First-principles data

Formula, System, Theory, 3D migration barrier of interstitial Cu (machine-learning potential) [eV]
åkermanite-type MnBa2Ge2O7, "ion: Cu, by: interstitial, directions: 3", a learned potential (on structures that it relaxed and DFT didn't), 0.90